{"formula": "HfReBN", "sg": "Cmcm", "xc": "DFT-PBE", "V/N [Å³/atom]": 10.9}